PBEsol gives BaAu2Sn2 (I4/mmm) a lowest zone-centre optic mode frequency (negative when imaginary) of 44.21 cm-1.
GFN1-xTB (tight binding) predicts that GeBi2SeTe3 (R3m) (ε_biax = +3.6% in the (11-20) plane, all other strains zero) has a lowest zone-centre optic mode frequency (negative when imaginary) of 16.19 cm-1.
r2SCAN gives Mg3Zn4Te7 (R3m) a lowest zone-centre optic mode frequency (negative when imaginary) of 19.81 cm-1, an average high-frequency dielectric constant of 6.518 and a directionally averaged long-wavelength refractive index of 2.553.
r2SCAN gives In3Al4P4As3 (R3m) (at 1 GPa) a lowest zone-centre optic mode frequency (negative when imaginary) of 34.30 cm-1.
rVV10 predicts that Y2ZrN2 (R-3m) has a lowest zone-centre optic mode frequency (negative when imaginary) of 102.3 cm-1.
rVV10 gives AlAs (P4/nmm) a lowest zone-centre optic mode frequency (negative when imaginary) of 98.05 cm-1.
PBEsol gives Mg2HfO4 (C2/m) (-2.25% biaxial strain in the (100) plane, other dimensions held) a lowest zone-centre optic mode frequency (negative when imaginary) of 151.6 cm-1, an average high-frequency dielectric constant of 3.449 and a directionally averaged long-wavelength refractive index of 1.857.
HSE06 gives W2SiP (P4mm) a lowest zone-centre optic mode frequency (negative when imaginary) of 160.6 cm-1.
PBEsol predicts that Zr5V (C2/m) has a lowest zone-centre optic mode frequency (negative when imaginary) of -39.91 cm-1.
SevenNet-l3i5 (machine-learned potential) predicts that KAgO2 (C2/c) has a lowest zone-centre optic mode frequency (negative when imaginary) of 83.85 cm-1.
PET-OMat-S+D3(BJ) (machine-learned potential) predicts that Sb4Se3 (Pnma) (remark: doubtful: it relaxed to a cell whose proportions differ from the given one's by over 8%) has a lowest zone-centre optic mode frequency (negative when imaginary) of 24.94 cm-1.
SevenNet-0 (machine-learned potential) predicts that PtZnAg2 (P-6m2) has a lowest zone-centre optic mode frequency (negative when imaginary) of 35.99 cm-1.
rVV10 predicts that tetradymite-type Bi2Se2Te has a lowest zone-centre optic mode frequency (negative when imaginary) of 40.96 cm-1.
HSE06 predicts that NaLa2RuO6 (C2/m) (remark: not the ground state) has a lowest zone-centre optic mode frequency (negative when imaginary) of 81.67 cm-1.
HSE06 predicts that Cd4SSeTe2 (P-42m) has a lowest zone-centre optic mode frequency (negative when imaginary) of 43.11 cm-1.
PET-OMAD-S (machine-learned potential) gives Al6NP4As (P3m1) a lowest zone-centre optic mode frequency (negative when imaginary) of 52.90 cm-1.
PET-OMat-S (machine-learned potential) predicts that Zn2STe (P3m1) (+1.2% biaxial strain parallel to (11-20)) has a lowest zone-centre optic mode frequency (negative when imaginary) of 27.85 cm-1.
PBEsol gives Zr2Au2GaAl (P-6m2) a lowest zone-centre optic mode frequency (negative when imaginary) of -61.21 cm-1.
r2SCAN predicts that Cu2Al2SeS3 (C2) (+2% [010] uniaxial strain, lateral dimensions fixed) has a lowest zone-centre optic mode frequency (negative when imaginary) of 75.97 cm-1.
optB88-vdW gives HfSeTe (P3m1) (pressurized to 1.5 GPa) a lowest zone-centre optic mode frequency (negative when imaginary) of 88.79 cm-1.
r2SCAN gives Ta2WSi6 (C222) a lowest zone-centre optic mode frequency (negative when imaginary) of 129.3 cm-1.
MACE-MPA-0 (machine-learned potential) predicts that Sr2PtAl (R3m) (+2% uniaxial strain along [11-20], other dimensions held) has a lowest zone-centre optic mode frequency (negative when imaginary) of 74.00 cm-1.
r2SCAN gives K2AlTlI6 (R3) (fixed K2ScTlI6 cell) a lowest zone-centre optic mode frequency (negative when imaginary) of 27.89 cm-1, an average high-frequency dielectric constant of 3.721 and a directionally averaged long-wavelength refractive index of 1.929.
SevenNet-l3i5 (machine-learned potential) predicts that anti-CdI2-type Ti2O (P-3m1) (+2% strain applied along the [1-100] axis) has a lowest zone-centre optic mode frequency (negative when imaginary) of 181.9 cm-1.
r2SCAN+D3(BJ) predicts that 1T-HfSe2 has a lowest zone-centre optic mode frequency (negative when imaginary) of 105.8 cm-1, a mean κ_lat (T = 300 K) of 8.970 W m-1 K-1, a κL (⊥ c, 300 K) of 12.43 W m-1 K-1, a c-axis component of the lattice thermal conductivity tensor at 300 K of 2.057 W m-1 K-1 and an isotropic average of the lattice thermal conductivity tensor at 300 K in the absence of isotopic disorder of 9.070 W m-1 K-1.
r2SCAN gives Ca2ZrSnN4 (P2/m) a lowest zone-centre optic mode frequency (negative when imaginary) of 87.82 cm-1.
EAM (force field) gives Pd2AuCu (P4/mmm) a lowest zone-centre optic mode frequency (negative when imaginary) of 109.2 cm-1.
PET-OMAD-S (machine-learned potential) predicts that Zn4CdS5 (I-4m2) has a lowest zone-centre optic mode frequency (negative when imaginary) of 51.50 cm-1, a mean κ_lat (T = 300 K) of 15.08 W m-1 K-1, a κL (⊥ c, 300 K) of 17.26 W m-1 K-1 and an isotropic average of the lattice thermal conductivity tensor at 300 K in the absence of isotopic disorder of 16.12 W m-1 K-1.
HISS gives Sc2HfPt3 (Immm) a lowest zone-centre optic mode frequency (negative when imaginary) of 64.86 cm-1.
r2SCAN predicts that rhombohedral Sb (sheared by +1.12% between the [1-100] and [0001] axes) has a lowest zone-centre optic mode frequency (negative when imaginary) of 113.1 cm-1.
PBEsol predicts that CdMg4S2Se3 (R3m) has a lowest zone-centre optic mode frequency (negative when imaginary) of 31.79 cm-1, an average high-frequency dielectric constant of 4.915, a directionally averaged long-wavelength refractive index of 2.217 and a Δn (ne − no) of -0.014.
GFN1-xTB (tight binding) predicts that Mo3S4SeTe (Cm) (remark: doubtful: it relaxed to a cell whose proportions differ from the given one's by over 8%) has a lowest zone-centre optic mode frequency (negative when imaginary) of 79.26 cm-1.